In₇Te₁₀ (R32), (101̄0) face by r²SCAN (remark: perhaps lowered by a distortion) → surface energy 0.24 J/m^2
KPd2Pb2 (C2/m), (201) surface by r²SCAN → surface energy 0.51 J/m^2
Na₂PtSe₂ (Cmc2₁), (0 1 0) face by r2SCAN+rVV10 → surface energy 0.63 J/m^2
Ga₂MgS₄ (R3̄m), (0001) face by r2SCAN+rVV10 → surface energy 0.13 J/m^2
OReSc₃ (C2/m), (0 0 1) face by r²SCAN → surface energy 1.31 J/m^2
GaKTe₂ (I4̄2d), (2 1 1) face by r2SCAN+rVV10 → surface energy 0.37 J/m^2
BiIn₂ (P6₃/mmc), (0001) face by r2SCAN+rVV10 → surface energy 0.50 J/m^2
LuO₉P₃ (Cc), (0 1 0) face by r²SCAN (remark: perhaps lowered by a distortion) → surface energy 1.40 J/m^2
Sc2AgSi2 (P4/mbm), (301) surface by r2SCAN+rVV10 → surface energy 1.64 J/m^2
BiFe₂O (I4₁/amd), (1 1 0) face by r²SCAN (remark: perhaps lowered by a distortion) → surface energy 0.53 J/m^2
InSn₃Te₄ (P4/mmm), (0 0 1) face by r2SCAN+rVV10 → surface energy 0.35 J/m^2
Al₂Ga₃La₃O₁₄Sn (P321), (101̄1) face by r²SCAN → surface energy 1.41 J/m^2
A15 InNb₃, (1 1 1) face by r²SCAN → surface energy 2.00 J/m^2
As₂Pt₂Sr (P2₁/c), (2 1 2̄) face by r2SCAN+rVV10 → surface energy 0.97 J/m^2
NOs₂Zr₄ (Fd3̄m), (3 1 1) face by r²SCAN → surface energy 2.37 J/m^2
Ni₃P₃Ti₂ (Pnma), (0 0 1) face, spin polarisation off by r²SCAN → surface energy 1.52 J/m^2
CrKS₄Sn (Pm), (1 1 2̄) face by r²SCAN → surface energy 0.35 J/m^2
ordered In₀.₅Al₀.₅N (Pna2₁), (1 2 0) face by r²SCAN → surface energy 1.87 J/m^2
ErPt₆U (P4/mmm), (1 1 3) face by r2SCAN+rVV10 → surface energy 2.20 J/m^2
ε-CFe₃, (101̄1) face by r²SCAN → surface energy 2.09 J/m^2
SrGa4Se7 (Pc), (001) surface by r2SCAN+rVV10 → surface energy 0.49 J/m^2
Cu₁₅Li₂Pr₂ (R3̄m), (011̄1) face by r²SCAN → surface energy 1.28 J/m^2
Bi₃NbO₉Ti (P2₁), (1 0 0) face by r2SCAN+rVV10 → surface energy 1.05 J/m^2
MgPd₂Sn₂ (P3̄m1), (011̄1) face by r²SCAN → surface energy 0.89 J/m^2
TlAgCd2Se4 (Cm), (31-3) surface by r2SCAN+rVV10 → surface energy 0.43 J/m^2
Mg2HgCdS4 (I-42m), (110) surface by r2SCAN+rVV10 → surface energy 0.62 J/m^2
ZnAl2Te4 (I-4), (100) surface by r2SCAN+rVV10 → surface energy 0.56 J/m^2
Sr2SbH (P4/nmm), (111) surface by r2SCAN+rVV10 → surface energy 0.66 J/m^2
Co₄HfMn (F4̄3m), (1 1 1) face by r²SCAN → surface energy 2.58 J/m^2
Ca4PdO6 (R-3c), (12-32) surface by r2SCAN+rVV10 → surface energy 1.50 J/m^2
AgBS2 (I-42d), (110) surface by r²SCAN → surface energy 0.20 J/m^2
Cu5Sn (C2/m), (310) surface by r²SCAN → surface energy 1.09 J/m^2